With MPB, on r2SCAN with the gap of HSE06, we obtain for orthorhombic Li2Mg2S3 (Imm2) a lower wavelength bound of a waveguide's anomalous-dispersion regime of 701 nm.